At the r2SCAN+rVV10 level, one Mo atom on free-standing monolayer 1H-MoS2 with Nb in place of one Mo (where the adatom comes to rest) (remark: this method missed its lab check) shows a distance of the atom from the monolayer mid-plane of 3.07 Å. According to HSE06 on r2SCAN geometries, Ge (Fd-3m) with Ga on 1.56% of the Ge sites (6.8×10²⁰ cm⁻³) (periodic array of neutral dopants, at the undoped r2SCAN lattice, no spin-orbit coupling, conduction band edge taken at L) (remark: not checked against measurements) has an E_VBM − EF of the pure host at equal hole concentration with a homogeneous compensating background charge of 0.326 eV. According to ωB97M-V//ωB97X-D3(BJ), the Ni + NH3 dissociation channel of the isolated Ni(NH3) molecule (remark: not checked against measurements; a ground state's spin is unsure; spin-contaminated) has a ΔE_diss(0 K) of 0.71 eV. According to HSE06 hybrid DFT, near-interface Al_In after H addition in a stack of amorphous Al2O3 on (001)-oriented bixbyite In2O3 (located in bixbyite-type In2O3 at a distance of 1.1 Å from interface 1) (remark: one site in one model; shallow levels aren't counted) has an equilibrium charge state at any Fermi energy within the band gap of bixbyite-phase In2O3 of 1 e.